Simulation summary

Crystal  System  Theory  Remark  Forward intrinsic coercive field (maximum-slope estimate from the switching path) [MV/cm]  Backward-switching intrinsic E_c, from the steepest gradient of the energy–polarization path [MV/cm]
wurtzite Al0.75Sc0.25N alloyed with Si at 8.33% of the metal sites and C at 8.33% of the non-metal sites  zero stress, single Al32Sc12Si4C4N44 SQS, homogeneous polarization switching via the nonpolar h-BN-like phase  r2SCAN  the same calculation in r2SCAN+rVV10 missed its lab check; real films switch at far lower fields  19.4  18.7